1. SrHgTl2 (P4/mmm): DFT (PBEsol) theoretical density 10.31 g/cc, N(EF) 0.58 per eV per atom
2. YThPt2Ge4 (Immm): DFT (r2SCAN) theoretical density 10.58 g/cc, energy above the lowest-energy combination of other phases -29 meV atom⁻¹, cohesive energy (E_coh) 5.56 eV/atom, N(EF) 0.24 per eV per atom
3. Co2 N2 Sm1 (I4/mmm): DFT (r2SCAN) theoretical density 8.55 g/cc, energy above the lowest-energy combination of other phases 395 meV atom⁻¹, N(EF) 0.45 per eV per atom
4. LiSbSe2 (R-3m): DFT (r2SCAN) theoretical density 5.12 g/cc, energy above the lowest-energy combination of other phases 19 meV atom⁻¹, cohesive energy (E_coh) 2.99 eV/atom
5. In8 Mg1 Sr1 (P4/m): DFT (r2SCAN) theoretical density 6.42 g/cc, energy above the lowest-energy combination of other phases 67 meV atom⁻¹, cohesive energy (E_coh) 2.44 eV/atom, N(EF) 0.45 per eV per atom
6. H1 Ir2 (P3̄1m): DFT (r2SCAN) theoretical density 20.52 g/cc, energy above the lowest-energy combination of other phases 410 meV atom⁻¹, cohesive energy (E_coh) 5.12 eV/atom, N(EF) 1.08 per eV per atom
7. CaAg6P (Cmcm): DFT (r2SCAN) theoretical density 8.06 g/cc, energy above the lowest-energy combination of other phases 46 meV atom⁻¹, cohesive energy (E_coh) 3.12 eV/atom, N(EF) 0.19 per eV per atom
8. Ba1 Pt1 Sr1 (Pnma): DFT (r2SCAN) theoretical density 6.09 g/cc, energy above the lowest-energy combination of other phases 29 meV atom⁻¹, cohesive energy (E_coh) 3.86 eV/atom, N(EF) 0.29 per eV per atom